transition-state theory on optB88-vdW//r²SCAN+rVV10 run on amorphous MoO3 with 4.1 OH per nm² (a model of molybdenum's native oxide), reaction O-H* + Hf(NMe2)4 → O-Hf(NMe2)3* + HNMe2 (Hf(NMe2)4 = tetrakis(dimethylamido)hafnium) at a full inhibitor layer of bis(dimethylamino)dimethylsilane (bound by SiMe2(NMe2)2 + H* → SiC4H12N* + C2H7N; 2.0 per nm²), 1.46 nm² cell, gas at 10 Pa (remark: not checked against measurements; one patch of a glass that a learned potential made; with estimated vibrations) finished: Arrhenius activation energy of desorption of the gaseous product (250 °C) = 0.92 eV, log10 of the rate constant of desorption of the gaseous product in s⁻¹ (250 °C) = 9.9
transition-state theory on r²SCAN+rVV10 run on hydroxylated wurtzite ZnO(0001), with 5.6 bridging OH per nm², reaction O-H* + MoF6 → O-MoF5* + HF (with that O pulled off the surface in the product's settled form), 1.08 nm² cell, gas at 10 Pa (remark: not checked against measurements; the polar slab has an unscreened field) finished: Arrhenius activation energy of desorption of the gaseous product (250 °C) = 0.55 eV, log10 of the prefactor of desorption of the gaseous product in s⁻¹ (250 °C) = 15.3, log10 of the rate constant of desorption of the gaseous product in s⁻¹ (250 °C) = 10.0
transition-state theory on rev-vdW-DF2//r²SCAN+rVV10 run on O-Ru(dmpd)*-decorated amorphous Ta2O5 (4.7 OH per nm²), made by O-H* + Ru(dmpd)2 → O-Ru(dmpd)* + Hdmpd, reaction Ru(dmpd)* + H2 → RuH* + Hdmpd, 1.27 nm² surface unit cell, gas-phase pressure of 10 Pa (remark: not checked against measurements; one patch of a glass that a learned potential made; the precursor's own reaction is doubtful; the reference surface relaxed to a lower form; the slab has a lower form) finished: Arrhenius activation energy of desorption of the gaseous product (250 °C) = 3.02 eV, log10 of the rate constant of desorption of the gaseous product in s⁻¹ (250 °C) = -8.9
transition-state theory on rev-vdW-DF2//r²SCAN+rVV10 run on OH-terminated amorphous HfO2 (6.7 OH nm⁻²), reaction OH* + BuSH → SBu* + H2O (BuSH = butanethiol), 1.19 nm² surface unit cell, gas-phase pressure of 10 Pa (remark: not checked against measurements; one patch of a glass that a learned potential made) finished: Arrhenius activation energy of desorption of the gaseous product (250 °C) = 0.73 eV, log10 of the rate constant of desorption of the gaseous product in s⁻¹ (250 °C) = 9.5
transition-state theory on rev-vdW-DF2//r²SCAN+rVV10 run on wurtzite CoO(0001) with 5.7 bridging OH per nm² (a model of cobalt's native oxide), carrying the product of O-H* + RuCpEt(CO)2 → O-RuEt(CO)2* + CpH, reaction RuEt(CO)2* + H2 → RuH(CO)2* + C2H6, 1.40 nm² surface unit cell, gas-phase pressure of 10 Pa (remark: not checked against measurements; this method nearly closes the oxide's gap) finished: Arrhenius activation energy of desorption of the gaseous product (250 °C) = 0.12 eV, log10 of the rate constant of desorption of the gaseous product in s⁻¹ (250 °C) = 12.6
transition-state theory on HSE06-D3(BJ)//r²SCAN+rVV10 run on amorphous SiO2 with 4.1 OH per nm², reaction O-H* + Cu(dmap)2 → O-Cu(dmap)* + Hdmap (Cu(dmap)2 = bis(1-dimethylamino-2-propoxo)copper), 1.45 nm² cell, gas at 10 Pa (remark: not checked against measurements; one patch of a glass that a learned potential made; the slab has a lower form) finished: Arrhenius activation energy of desorption of the gaseous product (250 °C) = 0.90 eV, log10 of the rate constant of desorption of the gaseous product in s⁻¹ (250 °C) = 10.5
transition-state theory on ωB97M-V//r²SCAN+rVV10 run on β-Si3N4(0001) with 6.0 OH and 6.0 NH per nm², carrying the product of O-H* + Ru(cymene)(chd) → O-Ru(cymene)(chd·H)*, reaction Ru(cymene)(chd·H)* + H2 → RuH(cymene)* + chd·H2, 1.50 nm² surface unit cell, gas-phase pressure of 10 Pa (remark: not checked against measurements; the slab has a lower form) finished: Arrhenius activation energy of desorption of the gaseous product (250 °C) = 0.44 eV, log10 of the rate constant of desorption of the gaseous product in s⁻¹ (250 °C) = 12.3
transition-state theory on optB88-vdW//r²SCAN+rVV10 run on bare cubic TaN(100), distorted, reaction C2H3O2* + H2 → AcOH + H* at a full inhibitor layer of acetic acid (bound by AcOH → C2H3O2* + ½ H2; 5.2 per nm²), 1.54 nm² cell, gas at 10 Pa (remark: r2SCAN+rVV10 missed its lab check on layers' densities and losses; a structure isn't fully relaxed; the ideal slab's distortion is peculiar to this cell) finished: Arrhenius activation energy of desorption of the gaseous product (250 °C) = 1.80 eV, log10 of the rate constant of desorption of the gaseous product in s⁻¹ (250 °C) = 0.8